Simulation summary

Calculations on one H2 molecule on free-standing monolayer h-BN with a triangular 16-atom hole (ten B and six N) whose 12 rim atoms are replaced by O (physisorbed configuration on the upper face of the relaxed defect, whose top and bottom faces differ) with r²SCAN+rVV10 yield a height of its centre of mass above the sheet's mid-plane of 2.15 Å, a lateral dist. from CoM to defect center of 3.25 Å, a tilt of the molecule's axis away from the membrane normal of 41 degrees, a QTAIM charge of the molecule of 0.00 e, a shortest H(molecule)–O(sheet) distance of 2.79 Å and a shortest H(molecule)–B(sheet) distance of 3.25 Å.